DFT results

## ordered Ga₀.₂₅Al₀.₇₅P (space group P4̄3m, #215), zinc incorporated on the gallium sublattice, chemically ordered alloy, elemental reservoirs (Δμi = 0 for all species)
rev-vdW-DF2 with HSE06 band edges results
remark: not checked against measurements
formation energy with Fermi level in mid gap: 0.58 eV
most stable charge with Fermi level in mid gap: -1 e

## rock-salt lead selenide (space group Fm3̄m, #225), barium incorporated on the lead sublattice, chemical potentials referenced to the elemental phases
rev-vdW-DF2 with HSE06 band edges results
remark: not checked against measurements
formation energy with Fermi level in mid gap: -2.99 eV
most stable charge with Fermi level in mid gap: 0.00 e

## ordered Ga₀.₇₅Al₀.₂₅P (space group P4̄3m, #215), germanium incorporated on the phosphorus sublattice, chemically ordered alloy, elemental reservoirs (Δμi = 0 for all species)
rev-vdW-DF2 with HSE06 band edges results
remark: not checked against measurements
formation energy with Fermi level in mid gap: 1.45 eV
most stable charge with Fermi level in mid gap: -1 e

## InAl3As4 (space group P-43m), Bi on In's site, an ordered alloy, with the pure elements as reservoirs
HSE06 hybrid DFT results
remark: not checked against measurements
formation energy with Fermi level in mid gap: 2.16 eV
most stable charge with Fermi level in mid gap: 0.00 e
formation energy with Fermi level at valence band top (charge +2): 0.59 eV
formation energy with Fermi level at valence band top (charge +1): 1.13 eV
formation energy with Fermi level at valence band top (charge 0): 2.16 eV